polar orthorhombic hafnium(IV) oxide in Pca2₁, interstitial Zr diffusion, path: the lowest for long-range travel along one line, charge +4; HSE06 (remark: depends on the cell's size; not checked against measurements); migration barrier 2.87 eV
WCl₅ bound to hydroxylated α-Al₂O₃(0001), areal density of bridging OH 15.3/nm², coverage 0.73 per nm², reacted: WOHCl5 (with OH from the surface, unbound); rev-vdW-DF2//r²SCAN+rVV10 (remark: not checked against measurements; other products may be lower); reactive adsorption energy from the gas (negative if exothermic) -1.39 eV
gas-phase protolytic ligand exchange between ScCl₃ and (CH₃)₂NNH₂ forming Sc(CH₃N(CH₃)NH)Cl₂ and HCl; PBE0-D3(BJ)//ωB97X-D3(BJ) (remark: the same calculation in ωB97M-V missed its lab check on transition metals' reaction enthalpies); reaction enthalpy at 298 K 13.9 kJ/mol
SiIN(C(CH₃)(NCH₃))(CH₃)* → SiN(C(CH₃)(NCH₃))(CH₃)* + I* on the Si-terminated NiSi₂(111) surface; rev-vdW-DF2 (remark: not checked against measurements); reaction energy (each species adsorbed separately) -0.08 eV
cubic nickel monoaluminide in Pm3̄m, Ga substituting for Ni at the (110) antiphase boundary, displacement vector 1/2[11̄1], after lateral displacement from the ideal structure; PBEsol on r²SCAN geometries (remark: not checked against measurements); segregation energy (on the site nearest the fault plane, negative if bound) -0.547 eV
gaseous HfCl3(NH3), name: amminetrichlorohafnium; ωB97X-D3(BJ); zero-point energy 1.146 eV; lowest harmonic wavenumber 61 cm-1; highest harmonic wavenumber 3614 cm-1
CHCHCHCHCH adsorbed on W(110); rev-vdW-DF2 (remark: this method missed its lab check); formation energy (against CH4(g) and H2(g)) 2.77 eV
a-HfO₂/a-SiO₂ between TiN(001) electrodes with 1.7 extra O atoms per nm², O atom (bonded to 2 Si at 1.60 to 1.63 Å with an angle of 156°; 2.5 Å from the defect's centre; 4.5 Å into the amorphous SiO2 from the electrode's outer plane) at F on O's site (2.1 Å into the amorphous SiO2 from the electrode's outer plane) in a stack; LAK ΔSCF on r²SCAN geometries (remark: atoms' shifts narrowly missed their lab check; one small model of the interface; the shift's zero is unsure by a few tenths of an eV; includes this model's interface dipole); core-level O 1s binding-energy shift (relative to the mean line 3 to 5.5 Å from the metal in the amorphous HfO2 without the defect) 1.96 eV